DFT results

diamond cubic Si (Fd3̄m), substitutional Ni atom, ground-state configuration in each charge state by hybrid DFT (HSE06) (remark: the spin is unsure; a charge isn't stable at this strain) -> E_f(ε) − E_f(0) for charge state q = -2 with E_F at the VBM, biaxial strain ε = -2% in the (001) plane, most favorable orientation -365 meV, E_f(ε) − E_f(0) for charge state q = -2 with E_F at the VBM, biaxial strain ε = +2% in the (001) plane, most favorable orientation -359 meV